DFT results

- zinc blende Si$_{0.5}$Ge$_{0.5}$ (F$\bar{4}$3m): GGA-PBEsol (remark: doubtful: it includes the strain energy of another functional's geometry) energy relative to the R-3m structure 2.04 meV/atom
- TiS (P6$_{3}$mc): BLYP (remark: doubtful: it includes the strain energy of another functional's geometry) energy relative to the R-3m structure 218.0 meV/atom
- tetragonal LaOF (P4/nmm): GGA-PBE energy relative to the R-3m structure -5.01 meV/atom
- zinc blende Sn$_{0.5}$Ge$_{0.5}$: GFN1-xTB (tight binding) energy relative to the R-3m structure -67.95 meV/atom
- ScHO2 (P63/mmc): r2SCAN+D3(BJ) energy relative to the R-3m structure 2.34 meV/atom
- L10 NiFe (P4/mmm): EAM (force field) energy relative to the R-3m structure -138.1 meV/atom
- GaP (P$\bar{6}$m2): AM05 (remark: doubtful: it includes the strain energy of another functional's geometry) energy relative to the R-3m structure 354.6 meV/atom
- 2H-CaGe$_{2}$: PBE+D3 (remark: doubtful: it includes the strain energy of another functional's geometry) energy relative to the R-3m structure 1.03 meV/atom
- rhombohedral WS$_{2}$: AM05 (remark: doubtful: it includes the strain energy of another functional's geometry) energy relative to the R-3m structure -295.0 meV/atom
- MgO (Fm$\bar{3}$m): GGA-PBEsol energy relative to the R-3m structure -59.94 meV/atom
- MnCl$_{2}$ (Fm$\bar{3}$m): rSCAN (remark: not the ground state; doubtful: it includes the strain energy of another functional's geometry) energy relative to the R-3m structure 284.7 meV/atom
- Ag (Fm$\bar{3}$m): GGA-PBEsol (remark: doubtful) energy relative to the R-3m structure -0.06 meV/atom
- ordered Ti$_{0.5}$Zr$_{0.5}$O$_{2}$ (I4$_{1}$/a): PW91 energy relative to the R-3m structure -174.5 meV/atom
- CdCl$_{2}$ (P$\bar{4}$m2): TPSS (remark: doubtful: it includes the strain energy of another functional's geometry) energy relative to the R-3m structure 74.12 meV/atom
- ordered Hf$_{0.5}$Zr$_{0.5}$O$_{2}$ (P2$_{1}$/c): GGA-PBE energy relative to the R-3m structure -44.79 meV/atom
- ordered Mg$_{0.75}$Zn$_{0.25}$O (P4/mmm): r²SCAN (remark: doubtful: it includes the strain energy of another functional's geometry) energy relative to the R-3m structure -0.93 meV/atom
- YCl (P63mc): r2SCAN+rVV10 energy relative to the R-3m structure 163.7 meV/atom
- CaSi$_{2}$ (I4$_{1}$/amd): PET-MAD-S 1.6 (machine-learned potential) energy relative to the R-3m structure 11.41 meV/atom
- PdNi (R$\bar{3}$m), optimized from the CuPt prototype: MEAM (force field) energy relative to the R-3m structure -0.33 meV/atom
- ordered Mg$_{0.5}$Zn$_{0.5}$Se (P3m1): GGA-PBEsol energy relative to the R-3m structure -106.7 meV/atom
- HfSnO$_{4}$ (Cmmm): GGA-PBEsol energy relative to the R-3m structure -117.8 meV/atom
- CuAu-ordered In$_{0.5}$Ga$_{0.5}$Sb: GGA-PBEsol energy relative to the R-3m structure -104.4 meV/atom
- zinc blende InP (F$\bar{4}$3m): WC (remark: doubtful: it includes the strain energy of another functional's geometry) energy relative to the R-3m structure -100.2 meV/atom
- 2H-AuAlO$_{2}$ (P6$_{3}$/mmc): MACE-MPA-0 (machine-learned potential) energy relative to the R-3m structure -0.23 meV/atom
- ordered Sc$_{0.5}$Al$_{0.5}$N (I4$_{1}$/amd): DFT-LDA energy relative to the R-3m structure 48.06 meV/atom
- AgCoO$_{2}$ (P6$_{3}$mc): LAK (remark: doubtful: it includes the strain energy of another functional's geometry) energy relative to the R-3m structure 7.77 meV/atom
- hcp In (P63/mmc): SevenNet-0 (machine-learned potential) energy relative to the R-3m structure 0.00 meV/atom
- Bi (P6$_{3}$/mmc): MACE-MPA-0 (machine-learned potential) energy relative to the R-3m structure 115.3 meV/atom
- 1T-CrS$_{2}$: MACE-MPA-0 (machine-learned potential) (remark: doubtful: it includes the strain energy of another functional's geometry) energy relative to the R-3m structure -19.42 meV/atom
- PbC (P$\bar{6}$m2): r²SCAN (remark: doubtful: it includes the strain energy of another functional's geometry) energy relative to the R-3m structure 1044 meV/atom
- ordered InP$_{0.5}$As$_{0.5}$ (R3m): PW91 energy relative to the R-3m structure -215.9 meV/atom
- FeCl$_{2}$ (Fm$\bar{3}$m): r2SCAN+rVV10 (remark: not the ground state; doubtful: it includes the strain energy of another functional's geometry) energy relative to the R-3m structure 406.7 meV/atom